Calculated properties

When radium substituting for lanthanum (6-fold site) in La3AgO6 [P2/m] (sublattice concentration 1/12) is calculated with r²SCAN, the total magnetic moment per cell is 0.960 μB and the largest on-site spin moment is 0.119 μB.
When Zr2TiS6 [C2/m] is calculated with HSE06+D3, the average layer-to-layer distance is 5.959 Å.
We ran HSEsol on the (0001) face of Ti2V4W3 [P-3m1] (t_film = 8.0 Å) and found that its work function Φ is 4.37 eV.
When the (0 0 1) face of ZrTa5Ru6 [P2/m] (t_film = 13.6 Å) is calculated with r²SCAN, the work function Φ is 4.65 eV.
We ran OFR2 on gallium substituting for gold in CrPt6Au [P4/mmm] (sublattice concentration 1/4) and found that its N(E) within ~0.4 eV of EF is 1.046 states/eV per atom, its spin polarization around the Fermi energy is 29.66 % and its largest on-site spin moment is 2.685 μB.
We ran PBEsol on the (110) surface of Zr4Zn3Al [P4/mmm] (6.5 Å film) and found that its work function Φ is 3.79 eV.
We ran PET-OMat-S (machine-learned potential) on La3RuIn [P63/mmc] and found that its formation energy per atom is -0.40 eV atom⁻¹.
We ran r²SCAN on neutral scandium on the indium site in ScPd5In2 [I4/mmm] (supercell size: 32 atoms) and found that its N(E) within ~0.4 eV of EF is 0.312 states/eV per atom.
When a (110) film of PdCu4Zn5 (thickness of about 8 Å, with substitution of the outermost Zn by Cd) is calculated with r²SCAN, the work function Φ is 4.36 eV.
When the (0 0 1) face of Mn2Co [I41/amd] (t_film = 5.2 Å) is calculated with PBEsol (remark: not the ground state; doubtful: the cells may be in different spin or electronic states, so their differences needn't come from the stated change), the work function Φ is 4.69 eV.
When the (0 0 1) face of AuAg3 [Cmcm] (t_film = 9.4 Å) is calculated with r²SCAN, the surface energy is 0.88 J m-2.
We ran r2SCAN+D3(BJ) on HfSn4S6Se4 [P3m1] and found that its a is 3.712 Å and its lattice parameter c is 30.23 Å.
When In2SnGeTe4 [P2/m] is calculated with r²SCAN, the N(E) within ~0.4 eV of EF is 0.385 states/eV per atom.
When neutral palladium on the bismuth site in Ca2Pd3Bi [R-3m] (supercell size: 24 atoms) is calculated with mBEEF, the N(E) within ~0.4 eV of EF is 0.410 states/eV per atom.
When Zr3RuZn2 [P-3m1] is calculated with LDA, the calculated band-gap energy is 0.00 eV.
We ran LDA on a sheet of CaSn2Br6 [C2/m] (1 layer) and found that its E_vac − E_CBM is 4.09 eV.
When the (1 1 0) face of CuBO2 [I-42d] (t_film = 12.2 Å) is calculated with r²SCAN, the ionization potential (IP) is 4.74 eV.
When mercury substituting for gallium in Cr2GaC MAX phase (sublattice concentration 1/8) is calculated with HISS, the N(E) within ~0.4 eV of EF is 0.205 states/eV per atom, the spin polarization around the Fermi energy is 45.90 %, the total magnetic moment per cell is 47.87 μB and the largest on-site spin moment is 3.068 μB.
When the (1 1 0) face of Zr5AgIn4 [P4/mmm] (t_film = 8.8 Å) is calculated with r2SCAN+rVV10, the surface energy is 1.62 J m-2.
When Ba3SrCa4Sn4 [Pm] is calculated with HSE06, the crystallographic density Dx is 4.174 g/cm³, the ⟨dNN⟩ is 3.360 Å, the a is 8.788 Å, the b-axis length is 5.280 Å, the lattice parameter c is 9.730 Å and the angle between the a and c axes of the conventional cell is 90.22 °.
We ran r2SCAN+SOC on the (1 1 0) face of Zr3AuC [Cmcm] (t_film = 12.9 Å) (remark: doubtful: it includes the strain energy of another functional's geometry) and found that its surface energy is 2.08 J m-2.
We ran PBEsol on Mg5RhCu [C2/m] and found that its N(E) within ~0.4 eV of EF is 0.408 states/eV per atom.
We ran r²SCAN on a neutral platinum monovacancy (site 1 of 3) in Sr2CaPt4Ga3 [P-4m2] (supercell size: 30 atoms) and found that its N(E) within ~0.4 eV of EF is 0.458 states/eV per atom.
When neutral aluminum on the arsenic site in Al4PAs2Sb [Amm2] (supercell size: 32 atoms) is calculated with r²SCAN, the mean outward NN displacement Δr around the defect is -0.004 Å and the maximum change in position of a host atom is 0.332 Å.
When RbFeS2 [C2/c] is calculated with MACE-MPA-0 (machine-learned potential), the volume per atom is 25.0 A^3/atom.
We ran PBEsol+D3 on GaPOS3 [P1] (remark: doubtful: it includes the strain energy of another functional's geometry) and found that its formation energy per atom is -0.87 eV atom⁻¹.
When the (100) surface of YSc4N5 [I4/m] (3.6 Å film) is calculated with r²SCAN, the ionization potential (IP) is 3.63 eV.
When tungsten substituting for titanium (site 1 of 3) in NbTi5C6 [P-3m1] (sublattice concentration 1/20) is calculated with PBEsol, the N(E) within ~0.4 eV of EF is 0.257 states/eV per atom.
We ran LDA on the (0 0 1) face of CoCrP2 [P21/m] (t_film = 5.8 Å) and found that its magnetic moment is 0.26 μB per atom.
When antimony substituting for arsenic (site 1 of 2) in Cd2Ge2PAs3 [C2] (sublattice concentration 1/12) is calculated with MGGAC, the calculated largest gap near EF is 1.213 eV and the calculated HOMO-LUMO energy gap ΔEHL is 1.213 eV.
When the (0 1 0) face of ZrMoGe [Pnma] (t_film = 5.3 Å) is calculated with PBEsol, the work function Φ is 4.03 eV.
When the (101) surface of TaCo4Al5 [P4/mmm] (5.6 Å film) is calculated with r²SCAN, the work function Φ is 4.07 eV.